Calculated properties

Crystal & Case & Functional & Lowest principal value of the elastic dipole tensor for q = -1, E_F = E_VBM (positive = expansive) [eV] & Intermediate principal value of the elastic dipole tensor (positive = expansive) for charge state -1, Fermi level at the VBM [eV] & P_1 in the -1 charge state for E_F = E_v (elastic dipole principal values ordered P_1 ≥ P_2 ≥ P_3, positive for dilatation of the crystal) [eV] \\
\hline
cubic GaAs & pair made of a substitutional tin impurity at the gallium site and a substitutional nitrogen impurity at the arsenic site, in its lowest form at each charge & r2SCAN & -9.6 & -9.6 & 6.3 \\